InSn3Sb (R3m), (11-20) surface
functional: r²SCAN+rVV10
surface energy: 0.7 J/m2

InSn2Sb (R3m), (11-20) surface
functional: r²SCAN+rVV10
surface energy: 0.7 J/m2

AgZnGaSe3 (010) (Cm)
functional: r²SCAN+rVV10
surface energy: 0.4 J/m2

BaAgAs (10-12) (P6_3/mmc)
functional: r2SCAN
surface energy: 0.6 J/m2

MnGa2Cl8 (110) (Pc)
functional: r²SCAN+U+rVV10
remark: perhaps lowered by a distortion
surface energy: 0.2 J/m2

MgAl2SiN4 (Pc), (230) surface
functional: r2SCAN
remark: may be polar
surface energy: 2.2 J/m2

SmMo2Fe10 (101) (Immm)
functional: r2SCAN
surface energy: 2.3 J/m2

MgCo2Ge2 (001) (I4/mmm), NM calculation
functional: r2SCAN
surface energy: 0.9 J/m2

CrTi2N4 (100) (Fd-3m), alternate slab termination
functional: r2SCAN
surface energy: 1.2 J/m2

SrBeSi (10-13) (P6_3/mmc)
functional: r2SCAN
surface energy: 1.1 J/m2

Cu3CdAs4 (301) (I-42m)
functional: r²SCAN+rVV10
surface energy: 0.2 J/m2

CoBr2 (Pna21), (110) surface
functional: r2SCAN
surface energy: 0.3 J/m2